Calculated properties

Crystal  System  Method  Quadrupole coupling eQVzz/h of ⁶⁹Ga [MHz]  Field-gradient asymmetry η  Net spin on the atom (in its Voronoi cell) [electrons]  Net s spin on the atom (in its PAW sphere) [electrons]  Net p spin on the atom (in its PAW sphere) [electrons]  Net d spin on the atom (in its PAW sphere) [electrons]
gallium mononitride  nearest-neighbor Mn_Ga–H_i pair, charge +1, spin 2, about Cs symmetry, nucleus: Ga with 4 N at 1.93 to 1.95 Å, 3.32 Å from the atom with the most spin, mean of 2 alike  HSE  -5.58  0.89  0.011  0.004  0.006  0.002
monoclinic gallium sesquioxide  W_Ga defect, charge +1, spin 1, on the Ga site with 6 O at a mean 2.00 Å, about C1 symmetry, nucleus: Ga with 6 O at 1.92 to 2.08 Å, 3.1 Å from the atom with the most spin  HSE  11.2  0.11  0.014  0.011  0.004  0.001